NaN3 (space group C2/m) (at 4.5 GPa) was studied in GGA-PBEsol (remark: doubtful), where its average electron effective mass equals 1.10 m₀.

C1 Ge1 Si2 (space group P3m1) (+3% biaxial strain in the (0001) plane, other dimensions held) was studied in GGA-PBE, where its average nearest-neighbor distance equals 2.088 Å, its distance from germanium to the closest atom in its first coordination shell equals 2.303 Å and its first-shell Ge bond distance (max.) equals 2.429 Å.

Hf1 N3 Ti2 (space group Immm) (+2.4% uniaxial strain along [100]) was studied in GGA-PBE, where its volume equals 10.5 Å³ per atom.

Within GGA-PBEsol, Ge1 Pd1 Pt1 Si1 (space group Pm) (+0.5% biaxial strain in the (001) plane) is found to have a first-shell Si bond distance (max.) of 2.926 Å and an out-of-plane strain normal to (001) of -0.541 %.